AlSiCN [P3m1, no. 156] | r2SCAN meta-GGA | calculated band gap: 1.47 eV
Ga9K7S16 [P1, no. 1] | r2SCAN+rVV10 | bulk modulus K: 34 GPa
Hf2Rh2In [P4/mbm] | r2SCAN meta-GGA | formation enthalpy: -0.78 eV/atom
Ta2ZrC3 [P-3m1, no. 164] | r2SCAN meta-GGA | bulk modulus K: 301 GPa
LiGeSeS [P-1] | HSE06 hybrid DFT | calculated minimum direct band gap: 2.40 eV | calculated band gap including spin-orbit coupling: 2.39 eV
Cu4PdCa [F-43m, no. 216], (100) surface | r2SCAN meta-GGA | surface energy γ: 1.40 J/m2
Mg3NaSbO6 [C2, no. 5] | r2SCAN meta-GGA | formation enthalpy: -2.34 eV/atom
Mg2Ca6Sb2Te5 [R-3m, no. 166] | r2SCAN+rVV10 | bulk modulus K: 42 GPa
Ga4Si9P10Te3 [Pm-3, no. 200] | r2SCAN+rVV10 | calculated band gap: 0.51 eV
Ni3Mg10O16 [C2/m, no. 12], (100) surface, spin-unpolarized | r2SCAN meta-GGA | surface energy γ: 2.02 J/m2
silver tantalate [Pnma, no. 62] | DFT (PBEsol) | volumetric mass density: 9.36 g cm⁻³ | ΔE vs. competing phases: 27 meV atom⁻¹ [experimental value: AgTaO3 (perovskite type): density 9.244 g/cm³ (X-ray cell volume)]
LiBaAs [P-6m2] | r2SCAN meta-GGA | volumetric mass density: 4.46 g cm⁻³ | ΔE vs. competing phases: 44 meV atom⁻¹ | cohesive energy per atom: 3.30 eV/atom